Calculated properties

We ran r2SCAN+rVV10 on the reaction O-H* + Mn(EtCp)2 → O-Mn(EtCp)* + EtCpH (first ligand exchange) on α-cristobalite SiO₂(101) with 4.9 single Si-OH groups per nm² (1.63 nm² simulation cell) and found that its ZPE(TS) − ZPE(adsorbed state) is -0.19 eV.

We ran r2SCAN+rVV10 on the reaction Si-H* + SiH2(NEt2)2 → Si-SiH2(NEt2)* + HNEt2 (ligand exchange on a hydrogen-ended surface) on dimerized Si(100)-(2×1), θ(H) = 1 ML, one H on every dimer atom (1.18 nm² simulation cell) (remark: crowded by its periodic images; the saddle covers only part of the step; the saddle may be that of another motion) and found that its ZPE(TS) − ZPE(adsorbed state) is 0.11 eV and its ZPE correction to the apparent activation barrier, measured from the separated reactants is 0.11 eV.

We ran r2SCAN+rVV10 on the reaction SiH2Cl2(g) → SiHCl2* + H* (dissociative adsorption) at the two atoms of one dimer (bare Si and bare Si) on clean Ge(001)-2×1, with its top layer of Si (2.56 nm² cell) and found that its ZPE(TS) − ZPE(adsorbed state) is -0.02 eV, its ZPE correction to the apparent activation barrier, measured from the separated reactants is -0.01 eV, its ZPE correction to the adsorption energy of the unreacted adsorbed state is 0.00 eV and its ΔE_ZPE of the product state, referenced to the separated reactants is 0.02 eV.